{"compound": "MgLa₂SiO₆", "space_group": "I4/m, tetragonal", "system": "+2.4% equibiaxial strain in (001), other strain components zero", "method": "MACE-MPA-0 (machine-learned potential)", "E_strain [meV/atom]": 15.29, "average in-plane stress (tensile positive) [GPa]": 8.468}
{"compound": "PbSnSSe", "space_group": "P2/m, monoclinic", "system": "(010) plane strained biaxially by +1.6%", "method": "SOGGA", "E_strain [meV/atom]": 4.246, "average in-plane stress (tensile positive) [GPa]": 1.655}
{"compound": "BeCdSe₂", "space_group": "Cm, monoclinic", "system": "(010) plane strained biaxially by -2.25%", "method": "r2SCAN", "E_strain [meV/atom]": 9.050, "average in-plane stress (tensile positive) [GPa]": -2.908}
{"compound": "TiSi₄TaC₆", "space_group": "P3m1, trigonal", "system": "+2.4% equibiaxial strain in (101̄0), other strain components zero", "method": "r2SCAN", "E_strain [meV/atom]": 20.17, "average in-plane stress (tensile positive) [GPa]": 11.19}